Simulation summary

Q: What does r²SCAN+SOC give for Cu substituting for Ru in Ru2AlSi [P4/mmm] (1 in 16) (remark: doubtful: it includes the strain energy of another functional's geometry)?
A: The substitution energy is 1.01 eV.

Q: What does PBEsol give for Ba2IrAl [R3m]?
A: The volume is 35.3 Å³ per atom.

Q: What does PET-OMAD-S (machine-learned potential) give for La3Pd2Si2N3 [I4/mmm] (remark: without LO-TO splitting)?
A: The highest zone-center phonon is 845 cm⁻¹.

Q: What does HSE06+D3(BJ) give for HfTi2S6 [C2/m]?
A: The calculated band gap is 0.97 eV.

Task: estimate the PBEsol result for a neutral In vacancy (V(In)) in AgZn4In [F-43m] (cell size N_atoms = 24) (remark: doubtful).
Answer: density of states within about 0.4 eV of the Fermi level 0.302 states/eV per atom

Task: estimate the DD-RSH-CAM result for neutral antisite Cd on the Zn sublattice (Cd(Zn)) in MgCdZnO3 [C2/m] (cell size N_atoms = 36).
Answer: calculated widest gap near the Fermi level 3.341 eV and calculated gap between filled and empty levels 3.341 eV

Task: estimate the HSE06+D3(BJ) result for Hf2Ta2Te3SSe4 [Cm] (remark: doubtful: it includes the strain energy of another functional's geometry).
Answer: formation energy -1.00 eV per atom

Q: What does AM05 give for an In substitutional on Zn (In(Zn)) in LiNbO3-type zinc metagermanate (substituted fraction x = 1/8) (remark: doubtful: it includes the strain energy of another functional's geometry)?
A: The substitution energy is 1.01 eV.

Q: What does PBEsol give for a (010) slab of La5RuSn2 [Pbam] (18.7 Å thick)?
A: The density of states within about 0.2 eV of the Fermi level is 0.968 states/eV per atom.

Task: estimate the rVV10 result for Zr3S5Te [P31m].
Answer: formation energy -1.55 eV per atom

Task: estimate the r2SCAN result for a (11-20) slab of CaLaPd4Ge2 [P-6m2] (10.9 Å thick).
Answer: surface energy 1.12 J/m²

Q: What does r2SCAN give for a (10-11) slab of In8GaSn6 [R-3] (13.6 Å thick)?
A: The density of states within about 0.2 eV of the Fermi level is 0.418 states/eV per atom.

Task: estimate the PET-MAD-S 1.6 (machine-learned potential) result for Li2AlGaTe4 [I-4].
Answer: shear modulus (Hill average) 14.24 GPa, Young's modulus (Hill average) 36.62 GPa, highest zone-centre vibration of the computed cell 326.9 cm⁻¹, Poisson's ratio (Hill average) 0.286, longitudinal speed of sound in a polycrystal 3.325 km/s and transverse speed of sound in a polycrystal 1.821 km/s

Task: estimate the PBEsol+DMFT result for Cd substituting for In in RhPdIn2 [P4/mmm] (1 in 16).
Answer: largest lasting moment of a d shell in the paramagnet 0.093 μB and largest instantaneous moment of a d shell 1.140 μB

Q: What does HSE06+D3(BJ) give for Be substituting for Se in Se [P3121] (5.56% Be)?
A: The calculated widest gap near the Fermi level is 0.949 eV and the calculated gap between filled and empty levels is 0.949 eV.
Experimentally, undoped Se (P3121) has a band gap of 1.8 eV (0 K).

Q: What does PET-OMat-S (machine-learned potential) give for Ga3AlAs4 [Fmm2]?
A: The volume is 23.8 Å³ per atom.

Task: estimate the LDA result for an As substitutional on Ge (As(Ge)) (9-fold site) in NiCo2Ge2 [Pmma] (substituted fraction x = 1/12) (remark: doubtful: it includes the strain energy of another functional's geometry).
Answer: substitution energy 0.17 eV

Task: estimate the TASK result for SrPtGa [P-6m2].
Answer: density of states within about 0.4 eV of the Fermi level 0.574 states/eV per atom

Task: estimate the r2SCAN result for Pt substituting for Pd (next to 12 Pd) in FePd7 [Fmmm] (1 in 28).
Answer: lattice constant a 5.510 Å, lattice constant b 5.512 Å, lattice constant c 15.46 Å, mean distance from the doped site to its 12 nearest neighbours 2.778 Å and change in volume per atom 0.042 %

Q: What does r²SCAN+rVV10 give for a neutral O vacancy (V(O)) (3-fold site) in BaMnS2O8 [P321] (relative to the pure elements, supercell of 36 atoms) (remark: doubtful: it includes the strain energy of another functional's geometry)?
A: The formation energy is 2.95 eV.

Task: estimate the optB86b-vdW result for a freestanding sheet of zirconium disulfide [R-3m] (N = 5 layers).
Answer: electron effective mass 0.47 electron masses

Task: estimate the PBEsol result for a neutral Pd-on-Au antisite (site 1 of 2) in La8Ir3PdAu4 [R-3m] (32-atom cell, from the pure elements).
Answer: formation energy 0.12 eV

Task: estimate the optB88-vdW result for a (110) slab of Au3In2Bi2 [C2/m] (4.1 Å thick).
Answer: density of states within about 0.2 eV of the Fermi level 0.541 states/eV per atom

Task: estimate the r²SCAN+rVV10 result for a sheet of WMoSSe3 (remark: doubtful).
Answer: ionization energy 5.76 eV

Task: estimate the r²SCAN+D3(BJ) result for a freestanding sheet of Zr2PS2 [R-3m] (number of layers: 1).
Answer: work function 5.54 eV

Task: estimate the r2SCAN result for a Pb substitutional on Mg (Pb(Mg)) (4-fold site) in magnesium germanide [P31m] (substituted fraction x = 1/18).
Answer: density of states within about 0.4 eV of the Fermi level 0.248 states/eV per atom

Task: estimate the HSE06 result for a film, in (010) orientation, of Ta2NbAsP2 (thickness ≈ 15 Å, indexed as {10-10} in the underlying hexagonal cell, V substituted for the outermost Ta).
Answer: calculated band gap 0.00 eV

Task: estimate the HSE06+BSE result for magnesium orthosilicate [Fd-3m].
Answer: binding energy of the lowest direct exciton 0.624 eV and refractive index at 589 nm with excitons 1.742
Experiment gives Mg2SiO4 (forsterite) a refractive index of 1.67 (at 589 nm, single value for birefringent crystal).

Task: estimate the HSE12s result for NbMo4SSe9 [Cm].
Answer: calculated band gap 0.00 eV

Q: What does r2SCAN give for a neutral Ni vacancy (site 3 of 3) in Zr2PdNi3In2 [P-4m2] (32-atom cell)?
A: The density of states within about 0.4 eV of the Fermi level is 0.667 states/eV per atom.

Task: estimate the r2SCAN result for Pt2Ni5Al7 [P2/m].
Answer: density of states within about 0.4 eV of the Fermi level 0.385 states/eV per atom

Q: What does PBEsol give for Nb2CrRuN2 [P4mm]?
A: The lowest optical phonon at the zone centre (negative if imaginary) is 133.1 cm⁻¹.